Computed values

PBEsol (partly with r²SCAN force constants) + T-matrix and Boltzmann transport predicts that interstitial Cr in cubic BAs (space group F-43m) (neutral, 1e20 defects/cm³) (remark: the same calculation in r2SCAN missed its lab check; from a small supercell, whose images affect the defect strongly) has a κ_L reduction at 300 K of 91 % and an increase in thermal resistivity at 300 K of 7.7 m K/kW.
r²SCAN ΔSCF predicts that an O atom (neighbours Zn at 2.00 Å (which has 4 O), In at 2.15 Å (5 O), In at 2.19 Å (5 O), In at 2.20 Å (6 O)) in amorphous In-Ga-Zn oxide (In:Ga:Zn = 3:1:2) (defect-free, quenched sample 2) (remark: not checked against measurements; a learned potential made the glass) has an E_B(O 1s) − ⟨E_B(O 1s, defect-free film)⟩ of 0.37 eV.
ωB97M-V/C-PCM//B3LYP-D4 with no outer waters gives the aqueous equilibrium [TaO(OH)4(H2O)]⁻ + C6H6O2 ⇌ [TaO(C6H4O2)(OH)2(H2O)]⁻ + 2 H2O (ligand, in any protonation state: catecholate) (remark: not checked against measurements, and ωB97M-V/SMD's mean absolute error on binding constants is 8.1 log units) a common logarithm of the reaction equilibrium constant at 25 °C of 9.4.
binary-encounter-Bethe (BEB) theory on Hartree-Fock orbitals with an ωB97M-V threshold gives gaseous ScCl3(PH3) (name: trichloro(phosphine)scandium) (remark: not checked against measurements; Hartree-Fock's electronic state may differ from DFT's) a total electron ionization cross section at 12 eV of 0.112 Å², a total electron ionization cross section at 15 eV of 2.16 Å², a total electron ionization cross section at 20 eV of 6.46 Å², a total electron ionization cross section at 30 eV of 11.9 Å², a total electron ionization cross section at 50 eV of 16.0 Å² and a total electron ionization cross section at 70 eV of 16.7 Å².
vdW-DF2 gives atomic O adsorbed on bare WC(0001), ending in W (coverage 1.14 per nm²) (remark: the same calculation in r2SCAN+rVV10 missed its lab check) an E_slab+ads − E_slab − E_ads,free of -7.34 eV and an adsorption energy referenced to half a gas-phase O2 molecule of -4.64 eV.
r²SCAN-D4/SMD//B3LYP-D4 with no outer waters gives the aqueous conversion of [Bi(C2H8N2)(H2O)5]³⁺ (distorted pentagonal bipyramidal, singlet, ligand bound by 2 amine N) to [Bi(C2H9N2)(OH)(H2O)4]³⁺ (pentagonal pyramidal, singlet, ligand bound by 1 amine N, protonated at amine N) (balanced by liquid water; ligand, in any protonation state: ethylenediamine) (remark: not checked against measurements) a standard Gibbs free energy change at 25 °C of 2.5 kJ/mol.
HSE06 on r²SCAN geometries predicts that an O atom (bonded to 2 In and 1 Ga; 3.77 Å from the defect) (the higher in coupling of 2 such) at interstitial H (charge +1; as a hydroxyl; nearest metals Ga at 2.3 Å, In at 2.7 Å, In at 2.8 Å, Ga at 2.8 Å and In at 3.0 Å) in amorphous InGaZnO4 (remark: such values missed their lab check; a learned potential made the glass) has a ¹⁷O quadrupolar coupling constant C_Q of 6.01 MHz.
r²SCAN+rVV10 gives a free-standing (01-11) film of 6 cation layers cut from hexagonal (P-3m1) La2O3 (indexed with a = 3.9 Å, b = 3.9 Å, c = 6.1 Å, (2×1) slab, each surface with 1 adsorbed NH3 per 55 Å²) (remark: not checked against measurements) an average bond distance in metal layer 1 counting inward from the surface (mean of top and bottom) of 2.450 Å, an average bond distance in metal layer 2 counting inward from the surface (mean of top and bottom) of 2.447 Å and an average bond distance in metal layer 3 counting inward from the surface (mean of top and bottom) of 2.448 Å.